First-principles data

AlInMgO4 (Imma), under uniaxial strain of +1% in the [001] direction | HSE06@PBE | calculated band gap: 4.29 eV